Crystal & Symmetry & Case & measured & Functional & Computed band gap [eV] \\
\hline
RbSb$_4$F$_{13}$ & No. 87 & - & - & HSE06+D3 & 6.16 \\
NaTl$_2$GaF$_6$ & No. 166 & - & - & DFT-r2SCAN & 5.26 \\
CsTlO$_2$ & No. 166 & - & - & B3LYP & 2.27 \\
Rh$_2$ZnH$_2$ & No. 44 & - & - & DFT-PBEsol & 0.00 \\
K2SiOTe2 & Cmc21 & - & - & DFT-r2SCAN & 2.24 \\
Sr$_2$HgAs$_2$ & No. 59 & - & - & DFT-HSE06 & 0.57 \\
Na$_5$CuO$_2$S & No. 123 & - & - & DFT-HSE06 & 3.13 \\
K$_3$(CO$_3$)F & No. 167 & - & - & DFT-HSE06 & 5.87 \\
NbIBrCl3 & P21 & - & - & DFT-HSE06 & 2.38 \\
Y$_2$S$_3$ & No. 167 & spin polarization neglected & Y2S3 (monoclinic, P21/m): band gap = 2.58 eV & r2SCAN+rVV10 & 2.82 \\
LaZnAsO & No. 166 & - & LaZnAsO (phase not stated): band gap = 1.5 eV (approximate) & DFT-r2SCAN & 1.25 \\
LiY3SiSe6S & P21 & - & - & DFT-HSE06 & 2.67 \\